We ran r2SCAN + SOC on Hg3BeSe4 in I-42m (remark: The undoped crystal's own electrons and holes change the coefficient by 10 μV/K or more up to 10¹⁹ per cm³ at 600 K and up to 10¹⁹ at 900 K, and the second set's often at heavier doping and lower temperature too. Those values, of which some even have their sign reversed, hang on the gap, and on giving electrons and holes the same relaxation time. r2SCAN usually makes a gap too narrow. HSE06 gives these bands a gap of 0.71 eV) and found that its carrier concentration n = p in the undoped material at 300 K is 1.4e+16 cm⁻³, its carrier concentration n = p in the undoped material at 600 K is 5.8e+17 cm⁻³ and its carrier concentration n = p in the undoped material at 900 K is 2.8e+18 cm⁻³.